Calculated properties

Si-substituted AlAs (F-43m, Al-site dopant fraction 6.25%, dopant concentration 1.4×10²¹ cm⁻³), periodic array of neutral dopants, at the undoped r2SCAN lattice, no spin-orbit coupling | LAK on r2SCAN geometries (remark: the same calculation in HSE06 missed its lab check; the Fermi level is uncertain) | Fermi level above the valence band edge 2.483 eV